DFT results

1. HgSnZn2Te4 in I-4: r2SCAN formation energy -0.27 eV atom⁻¹
2. beryllium sulphide in P4<sub>2</sub>/mnm, no. 136: r2SCAN density 2.253 g/cm³, average nearest-neighbor distance 2.088 Å, lattice constant a 5.913 Å, unit-cell parameter c 3.463 Å, average of the 4 shortest interatomic distances from the S site 2.112 Å [measured: BeS (cubic, F-43m): density = 2.36 g/cm³ (298 K)]
3. Al<sub>2</sub>AuNi in R3m, no. 160: PET-OMat-S (machine-learned potential) G<sub>Hill</sub> 27.48 GPa, aggregate Young's modulus Y (VRH) 76.52 GPa, elastic constant C<sub>11</sub> 132.7 GPa, elastic constant C<sub>12</sub> 107.8 GPa, elastic constant C<sub>13</sub> 95.35 GPa, elastic constant C<sub>33</sub> 223.6 GPa
4. AlCs<sub>2</sub>ScTe<sub>4</sub> in C2, no. 5, +3% biaxial strain parallel to (001): MACE-MPA-0 (machine-learned potential) energy relative to the unstrained structure 3.718 meV/atom, ⟨σ<sub>∥</sub>⟩ (tension positive) 0.412 GPa